Simulation summary

Crystal; Space group; System; Functional; Remark; Surface energy per unit area [J m⁻²]
La2WMoC3; Cm; (010) surface, 3.4 Å film; rev-vdW-DF2; doubtful: it includes the strain energy of another functional's geometry; 1.76
Zn2Hg3SeTe4; Imm2; (010)-oriented surface, film 6.6 angstroms in thickness; LDA; doubtful: it includes the strain energy of another functional's geometry; 0.34
BeSiSb2; I-42d; (110)-oriented surface, film 6.1 angstroms in thickness; HSE; doubtful: it includes the strain energy of another functional's geometry; 0.86
Al3IrTa2; P6_3/mmc; (10-10)-oriented surface, film 8.9 angstroms in thickness; HSE; doubtful: it includes the strain energy of another functional's geometry; 1.98
CoNbAs; Pnma; (010)-oriented surface, film 7.4 angstroms in thickness; PET-MAD-S 1.6 (machine-learned potential); -; 2.17
Pt3Cu4; I4/mmm; (100) surface, 6.8 Å film; PET-OMat-S (machine-learned potential); -; 1.74
CrMo8; I4/mmm; (110)-oriented surface, film 13.1 angstroms in thickness; HSE; doubtful: it includes the strain energy of another functional's geometry; 3.20
In5ZnPd6; C2/m; (010)-oriented surface, film 6.8 angstroms in thickness; r²SCAN; -; 0.84
Co4Pt5Ni4; I4/m; (101) surface, 10.2 Å film; EAM (force field); -; 2.74
BiFePb2O6; C2/m; (010)-oriented surface, film 8.5 angstroms in thickness; r²SCAN; not the ground state; 0.65
AlInSb2; P-4m2; (100)-oriented surface, film 15.7 angstroms in thickness; GGA-PBEsol; -; 0.52
NiLaGeN; P4/nmm; (100)-oriented surface, film 7.6 angstroms in thickness; MACE-MPA-0 (machine-learned potential); -; 1.05
Zn2HgSSe2; I-4m2; (100)-oriented surface, film 8.0 angstroms in thickness; SevenNet-l3i5 (machine-learned potential); -; 0.24
Cu8Ge; I4/mmm; (110)-oriented surface, film 10.7 angstroms in thickness; LDA; doubtful: it includes the strain energy of another functional's geometry; 1.97
NbPt8; I4/mmm; (001) surface, 7.8 Å film; GGA-PBEsol; -; 2.51
Y5PtZn4; P4/mmm; (110) surface, 5.0 Å film; r²SCAN; -; 1.20
NiLaAs2; P4/nmm; (100)-oriented surface, film 4.0 angstroms in thickness; HSE; doubtful: it includes the strain energy of another functional's geometry; 0.78
Zn4YSr3; P4/mmm; (110)-oriented surface, film 13.2 angstroms in thickness; HSE; doubtful: it includes the strain energy of another functional's geometry; 0.65
NiAl4; I4/mmm; (110) surface, 7.8 Å film; optB86b-vdW; doubtful: it includes the strain energy of another functional's geometry; 1.44
Nb3Si2; P4/mbm; (101) surface, 6.2 Å film; HSE; doubtful: it includes the strain energy of another functional's geometry; 2.74
RuCa2Si2; C2/m; (010)-oriented surface, film 8.5 angstroms in thickness; PET-OMAD-S (machine-learned potential); -; 1.20
CsK2Au2; Cmc21; (100) surface, 7.7 Å film; HSE; doubtful: it includes the strain energy of another functional's geometry; 0.14
Ni2Si; P-62m; (10-10) surface, 5.5 Å film; HSE; doubtful: it includes the strain energy of another functional's geometry; 2.28
KCrS2 (potassium chromium disulfide); P-3m1; (11-20)-oriented surface, film 7.2 angstroms in thickness; GGA-PBEsol; -; 0.64
Zn4HgS3Se2; Imm2; (100)-oriented surface, film 7.9 angstroms in thickness; GGA-PBEsol; -; 0.40
IrHf4As; P4/mcc; (101)-oriented surface, film 4.2 angstroms in thickness; PET-OMat-S (machine-learned potential); -; 1.59
BaTeI; Immm; (010)-oriented surface, film 9.7 angstroms in thickness; r²SCAN; -; 0.14
BiMgO3; R-3; (11-20)-oriented surface, film 11.1 angstroms in thickness; LDA; doubtful: it includes the strain energy of another functional's geometry; 1.06
AlNi2Nb; P4/mmm; (110)-oriented surface, film 17.6 angstroms in thickness; HSE; doubtful: it includes the strain energy of another functional's geometry; 2.10
FeCrSi; F-43m; (110)-oriented surface, film 5.6 angstroms in thickness; GGA-PBEsol; -; 2.98
IrPdGe2; Pmn21; (100) surface, 7.3 Å film; r²SCAN+SOC; -; 1.61
In2Mg6N; Fm-3m; (111)-oriented surface, film 5.1 angstroms in thickness; PET-MAD-S 1.6 (machine-learned potential); -; 0.65